Computed values

Calculations on paraelectric lithium tantalate (shear strain of +6.75% between the [0001] and [11̄00] directions) with DFT-PBEsol yield a calculated minimum direct energy gap of 3.184 eV. When unstrained LiTaO3 (R3c) is measured, the smallest direct gap is 4.9 eV (298 K).

With r2SCAN+D3(BJ), we obtain for BiSbS₄ (P1, No. 1) an average volume per atom of 23.8 Å³ per atom.